| crystal | space group | case | method | remark | result |
|---|---|---|---|---|---|
| beta-Ga2O3 | C2/m | Be on Ga's site, tetrahedral Ga site, charge +1, no free-carrier scattering, 1e20 defects/cm³, averaged over directions | r²SCAN + T-matrix and Boltzmann transport | this method missed its lab check on dopants that give free carriers; the defect's scattering is probably a little low | lattice thermal conductivity κ_L at room temperature for a boundary mean free path of 20 nm 5.05 W/(m K); lattice thermal conductivity κ_L at room temperature for a boundary mean free path of 100 nm 7.66 W/(m K); lattice thermal conductivity κ_L at room temperature for a boundary mean free path of 1000 nm 11.3 W/(m K) |
| 3C-SiC | F-43m | V on C's site, charge +1, 2 unpaired electrons, V relaxed off the site, like an interstitial beside a vacancy, no free-carrier scattering | PBEsol (partly with r²SCAN force constants) + T-matrix and Boltzmann transport | the same calculation in r2SCAN missed its lab check on dopants that give free carriers; the defect's scattering is probably a little low; leaves out scattering by the defect's spin or reorientation; may not be converged in the phonon mesh; sensitive to a small gap between the defect's levels | phononic thermal conductivity at room temperature with 1 × 10¹⁷ defects per cubic centimeter 480 W/(m K); k_L (300 K, defect conc. 1e18 cm⁻³) 459 W/(m K); κ_L at room temperature with 1 × 10¹⁹ defects/cm³ 340 W/(m K); k_ph (300 K, defect conc. 1e20 cm⁻³) 145 W/(m K) |
| zinc monoxide | - | zinc-site lead, neutral, 1e20 defects/cm³, averaged over directions | HSE06 (partly with r²SCAN force constants) + T-matrix and Boltzmann transport | the same calculation in r2SCAN missed its lab check | lattice thermal conductivity κ_L at room temperature for a boundary mean free path of 20 nm 9.08 W/(m K); lattice thermal conductivity κ_L at room temperature for a boundary mean free path of 100 nm 15.4 W/(m K); lattice thermal conductivity κ_L at room temperature for a boundary mean free path of 1000 nm 20.9 W/(m K) |
| β-trisilicon tetranitride | - | silicon-site lead, neutral, 1e20 defects/cm³ | HSE06 (partly with r²SCAN force constants) + T-matrix and Boltzmann transport | the same calculation in r2SCAN missed its lab check; this method makes the pure crystal's conductivity far too high | κ_L (⊥ c, 300 K) 41.2 W/(m K); c-axis lattice thermal conductivity κ_L at room temperature 79.2 W/(m K) |
| IGZO | R3m, rhombohedral | indium-site gadolinium, ordered model, neutral, 1e20 defects/cm³ | PBEsol (partly with r²SCAN force constants) + T-matrix and Boltzmann transport | the same calculation in r2SCAN missed its lab check; the real, disordered material conducts heat much less well | κ_L (⊥ c, 300 K) 23.2 W/(m K); c-axis lattice thermal conductivity κ_L at room temperature 15.8 W/(m K) |
| germanium | - | substitutional strontium dopant, charge -2, Sr relaxed off the site, like an interstitial beside a vacancy, no free-carrier scattering | r²SCAN + T-matrix and Boltzmann transport | this method missed its lab check on dopants that give free carriers; rough, as an atom is too loosely held to be harmonic | phononic thermal conductivity at room temperature with 1 × 10¹⁷ defects per cubic centimeter 60.0 W/(m K); k_L (300 K, defect conc. 1e18 cm⁻³) 57.1 W/(m K); κ_L at room temperature with 1 × 10¹⁹ defects/cm³ 44.5 W/(m K); k_ph (300 K, defect conc. 1e20 cm⁻³) 20.9 W/(m K) |
| aluminium antimonide | - | aluminum-site lanthanum, neutral, La relaxed off the site, like an interstitial beside a vacancy, 1e20 defects/cm³ | PBEsol (partly with r²SCAN force constants) + T-matrix and Boltzmann transport | the same calculation in r2SCAN missed its lab check | lattice thermal conductivity κ_L at room temperature for a boundary mean free path of 20 nm 2.93 W/(m K); lattice thermal conductivity κ_L at room temperature for a boundary mean free path of 100 nm 4.73 W/(m K); lattice thermal conductivity κ_L at room temperature for a boundary mean free path of 1000 nm 7.18 W/(m K) |
| gallium monoarsenide | - | manganese interstitial, charge +2, 5 unpaired electrons, no free-carrier scattering, 1e20 defects/cm³ | PBEsol (partly with r²SCAN force constants) + T-matrix and Boltzmann transport | the same calculation in r2SCAN missed its lab check on dopants that give free carriers; the defect's scattering is probably a little low; leaves out scattering by the defect's spin or reorientation | lattice thermal conductivity κ_L at room temperature for a boundary mean free path of 20 nm 5.00 W/(m K); lattice thermal conductivity κ_L at room temperature for a boundary mean free path of 100 nm 9.97 W/(m K); lattice thermal conductivity κ_L at room temperature for a boundary mean free path of 1000 nm 18.2 W/(m K) |
| tetragonal germanium(IV) oxide | - | boron interstitial, charge +3, no free-carrier scattering, averaged over directions | HSE06 (partly with r²SCAN force constants) + T-matrix and Boltzmann transport | the same calculation in r2SCAN missed its lab check on dopants that give free carriers; the defect's scattering is probably a little low | phononic thermal conductivity at room temperature with 1 × 10¹⁷ defects per cubic centimeter 52.4 W/(m K); k_L (300 K, defect conc. 1e18 cm⁻³) 52.2 W/(m K); κ_L at room temperature with 1 × 10¹⁹ defects/cm³ 50.0 W/(m K); k_ph (300 K, defect conc. 1e20 cm⁻³) 37.6 W/(m K); κ_L at room temperature with 1 × 10²¹ defects/cm³ 17.1 W/(m K) |
| wurtzite GaN | P63mc | interstitial Fe, charge +2, 4 unpaired electrons, no free-carrier scattering, averaged over directions | HSE06 (partly with r²SCAN force constants) + T-matrix and Boltzmann transport | the same calculation in r2SCAN missed its lab check on dopants that give free carriers; the defect's scattering is probably a little low; leaves out scattering by the defect's spin or reorientation; the force constants are rough | phononic thermal conductivity at room temperature with 1 × 10¹⁷ defects per cubic centimeter 238 W/(m K); k_L (300 K, defect conc. 1e18 cm⁻³) 230 W/(m K); κ_L at room temperature with 1 × 10¹⁹ defects/cm³ 184 W/(m K); k_ph (300 K, defect conc. 1e20 cm⁻³) 89.7 W/(m K); κ_L at room temperature with 1 × 10²¹ defects/cm³ 32.4 W/(m K) |
| MgO | Fm-3m | Re on Mg's site, charge +2, 3 unpaired electrons, no free-carrier scattering, 1e20 defects/cm³ | HSE06 (partly with r²SCAN force constants) + T-matrix and Boltzmann transport | the same calculation in r2SCAN missed its lab check on dopants that give free carriers; the defect's scattering is probably a little low; leaves out scattering by the defect's spin or reorientation | lattice thermal conductivity κ_L at room temperature for a boundary mean free path of 20 nm 15.8 W/(m K); lattice thermal conductivity κ_L at room temperature for a boundary mean free path of 100 nm 23.3 W/(m K); lattice thermal conductivity κ_L at room temperature for a boundary mean free path of 1000 nm 29.5 W/(m K) |
| monoclinic HfO2 | P21/c | As on O's site, threefold O site, charge +1, As relaxed off the site, like an interstitial beside a vacancy, no free-carrier scattering, averaged over directions | PBEsol (partly with r²SCAN force constants) + T-matrix and Boltzmann transport | the same calculation in r2SCAN missed its lab check on dopants that give free carriers; the defect's scattering is probably a little low; the host's anharmonic force constants fit less well than usual | phononic thermal conductivity at room temperature with 1 × 10¹⁷ defects per cubic centimeter 13.1 W/(m K); k_L (300 K, defect conc. 1e18 cm⁻³) 13.0 W/(m K); κ_L at room temperature with 1 × 10¹⁹ defects/cm³ 12.3 W/(m K); k_ph (300 K, defect conc. 1e20 cm⁻³) 9.02 W/(m K); κ_L at room temperature with 1 × 10²¹ defects/cm³ 4.18 W/(m K) |
| zinc monoselenide | - | zinc-site antimony, charge +1, no free-carrier scattering, 1e20 defects/cm³ | PBEsol (partly with r²SCAN force constants) + T-matrix and Boltzmann transport | the same calculation in r2SCAN missed its lab check on dopants that give free carriers; the defect's scattering is probably a little low; from a small supercell, whose images affect the defect strongly | lattice thermal conductivity κ_L at room temperature for a boundary mean free path of 20 nm 3.01 W/(m K); lattice thermal conductivity κ_L at room temperature for a boundary mean free path of 100 nm 5.02 W/(m K); lattice thermal conductivity κ_L at room temperature for a boundary mean free path of 1000 nm 7.22 W/(m K) |
| rutile SnO2 | P42/mnm | interstitial Cu, charge +2, 1 unpaired electron, no free-carrier scattering, 1e20 defects/cm³, averaged over directions | HSE06 (partly with r²SCAN force constants) + T-matrix and Boltzmann transport | the same calculation in r2SCAN missed its lab check on dopants that give free carriers; the defect's scattering is probably a little low; leaves out scattering by the defect's spin or reorientation | phonon thermal conductivity at room temperature including only the defect's force-constant perturbation and not its mass 30.7 W/(m K) |
| aluminium arsenide | - | arsenic-site germanium, charge +1, 2 unpaired electrons, no free-carrier scattering | r²SCAN + T-matrix and Boltzmann transport | this method missed its lab check on dopants that give free carriers; the defect's scattering is probably a little low; leaves out scattering by the defect's spin or reorientation; rough, as its electronic state depends on the k-points; sensitive to a small gap between the defect's levels | phononic thermal conductivity at room temperature with 1 × 10¹⁷ defects per cubic centimeter 100 W/(m K); k_L (300 K, defect conc. 1e18 cm⁻³) 96.7 W/(m K); κ_L at room temperature with 1 × 10¹⁹ defects/cm³ 75.4 W/(m K); k_ph (300 K, defect conc. 1e20 cm⁻³) 34.2 W/(m K); κ_L at room temperature with 1 × 10²¹ defects/cm³ 11.7 W/(m K) |
| bixbyite diindium trioxide | Ia-3, cubic | indium-site boron, C2-symmetric In site, charge +2, B relaxed off the site, no free-carrier scattering | r²SCAN + T-matrix and Boltzmann transport | this method missed its lab check on dopants that give free carriers; the defect's scattering is probably a little low | phononic thermal conductivity at room temperature with 1 × 10¹⁷ defects per cubic centimeter 13.4 W/(m K); k_L (300 K, defect conc. 1e18 cm⁻³) 13.4 W/(m K); κ_L at room temperature with 1 × 10¹⁹ defects/cm³ 12.7 W/(m K); k_ph (300 K, defect conc. 1e20 cm⁻³) 9.67 W/(m K) |
| indium mononitride | - | indium-site lanthanum, neutral, 1e20 defects/cm³, averaged over directions | r²SCAN + T-matrix and Boltzmann transport | this method missed its lab check | lattice thermal conductivity κ_L at room temperature for a boundary mean free path of 20 nm 10.8 W/(m K); lattice thermal conductivity κ_L at room temperature for a boundary mean free path of 100 nm 25.4 W/(m K); lattice thermal conductivity κ_L at room temperature for a boundary mean free path of 1000 nm 47.0 W/(m K) |
| alpha-aluminum(III) oxide | R-3c, rhombohedral | oxygen-site hydrogen, charge -2, 1 unpaired electron, H relaxed off the site, like an interstitial beside a vacancy, no free-carrier scattering, 1e20 defects/cm³, averaged over directions | PBEsol (partly with r²SCAN force constants) + T-matrix and Boltzmann transport | the same calculation in r2SCAN missed its lab check on dopants that give free carriers; the defect's scattering is probably a little low; leaves out scattering by the defect's spin or reorientation | lattice thermal conductivity κ_L at room temperature for a boundary mean free path of 20 nm 9.63 W/(m K); lattice thermal conductivity κ_L at room temperature for a boundary mean free path of 100 nm 13.9 W/(m K); lattice thermal conductivity κ_L at room temperature for a boundary mean free path of 1000 nm 19.0 W/(m K) |
| zinc-blende GeSi | - | silicon-site cadmium, ordered model, charge -2, no free-carrier scattering, 1e20 defects/cm³ | r²SCAN + T-matrix and Boltzmann transport | this method missed its lab check on dopants that give free carriers; the real, disordered material conducts heat much less well | lattice thermal conductivity κ_L at room temperature for a boundary mean free path of 20 nm 7.46 W/(m K); lattice thermal conductivity κ_L at room temperature for a boundary mean free path of 100 nm 14.5 W/(m K); lattice thermal conductivity κ_L at room temperature for a boundary mean free path of 1000 nm 23.8 W/(m K) |
| zinc-blende InP | F-43m | interstitial Au, charge +1, no free-carrier scattering, 1e20 defects/cm³ | HSE06 (partly with r²SCAN force constants) + T-matrix and Boltzmann transport | the same calculation in r2SCAN missed its lab check on dopants that give free carriers; the defect's scattering is probably a little low; rough, as an atom is too loosely held to be harmonic | phonon thermal conductivity at room temperature including only the defect's force-constant perturbation and not its mass 22.1 W/(m K) |
| zinc telluride | - | zinc-site indium, charge +1, no free-carrier scattering, 1e20 defects/cm³ | PBEsol (partly with r²SCAN force constants) + T-matrix and Boltzmann transport | the same calculation in r2SCAN missed its lab check on dopants that give free carriers; the change in the bonds probably reaches beyond the atoms calculated | lattice thermal conductivity κ_L at room temperature in the mass-only approximation for defect scattering 19.4 W/(m K) |
| aluminium nitride | - | aluminum-site tantalum, charge +1, 1 unpaired electron, no free-carrier scattering, 1e20 defects/cm³, averaged over directions | PBEsol (partly with r²SCAN force constants) + T-matrix and Boltzmann transport | the same calculation in r2SCAN missed its lab check on dopants that give free carriers; the defect's scattering is probably a little low; leaves out scattering by the defect's spin or reorientation; from a small supercell, whose images affect the defect strongly; the force constants are rough; sensitive to a small gap between the defect's levels | lattice thermal conductivity κ_L at room temperature for a boundary mean free path of 20 nm 26.9 W/(m K); lattice thermal conductivity κ_L at room temperature for a boundary mean free path of 100 nm 51.7 W/(m K); lattice thermal conductivity κ_L at room temperature for a boundary mean free path of 1000 nm 72.0 W/(m K) |